Simulation summary

MACE-MPA-0 (machine-learned potential) gives Ta2WMo6 (C2/m) a V/N of 16.2 Å³/atom.

HSE12s gives monoclinic Sr2MgGeN (P21/m) a V/N of 24.6 Å³/atom.

PET-OMat-S (machine-learned potential) gives trigonal ordered Cs0.5Li0.5Te0.5Se0.5 (P3m1) a V/N of 37.6 Å³/atom.

vdW-DF2 gives TaNbAs2 (Imm2) (-2.4% biaxial strain in the (001) plane) a V/N of 18.7 Å³/atom.